Computed values

half-Heusler HfRhAs in F-43m was studied in GGA-PBEsol, where its incompressibility equals 167 GPa. Within r²SCAN, a (100)-oriented film of ScGeTe (about 10 Å thick, orientation given in the ordered crystal's axes, with sulfur in place of the outermost tellurium) (remark: doubtful: this method may have relaxed the cell to another structure than the given one) is found to have a work function of 4.52 eV. Within HSE, Ni on a lattice site (site 1 of 2) in Mn (manganese) in P63/mmc, No. 194 (x_Ni = 16.7%) (remark: doubtful: the average over energy may be far from the value at the Fermi level itself, and can even change the other way) is found to have a DOS near EF (about ±0.4 eV) of 0.764 states/eV per atom. Within DFT-LDA, the (001) surface of LaSe2 in P21/c (12.6 Å film) is found to have an IP of 4.89 eV. Within SOGGA, LiBiSe in P21/m, No. 11 is found to have a theoretical energy gap of 0.00 eV. Within HSE, a neutral Ag-on-Ga antisite defect (5-fold site) in Sr2AgZn4Ga3 in P-4m2, No. 115 (30-atom simulation cell) is found to have a DOS near EF (about ±0.4 eV) of 0.334 states/eV per atom. Within rev-vdW-DF2, HfZr2S3Se3 in Cm is found to have a theoretical smallest valence-to-conduction band gap at the same k-point of 0.765 eV. A Co-on-Bi substitution (next to 6 Te) in Bi3Te2S in P-3m1, No. 164 (substituted fraction x = 1/18) was studied in r²SCAN, where its theoretical E_LUMO − E_HOMO equals 0.000 eV.